Computed values

* bare W(110) versus amorphous SiO2 with 4.1 OH per nm², initial uptake of bis(cyclopentadienyl)dimethylhafnium after the inhibitor trimethoxy(propyl)silane (100 Pa; a full layer wherever it stays), precursor at 10 Pa: transition-state theory on optB88-vdW//r2SCAN+rVV10 (no better than guessing on published processes) (remark: r2SCAN+rVV10 missed its lab check on sticking probabilities; first steps on ideal surfaces, not a film's selectivity; one patch of a glass that a learned potential made; the limits are for a further step that takes 1 s or no time; the slab has a lower form; this approach missed its lab check on selectivity) log10 uptake-rate ratio, W(110) over SiO₂, at 150 °C (lower bound) -17.2, upper limit of the common logarithm of the uptake rate on W(110) divided by that on SiO₂, 150 °C -14.6